Simulation summary

## CaCe2N3 (P63/mmc, hexagonal)
DFT-r2SCAN results
volume: 16.1 Å³/atom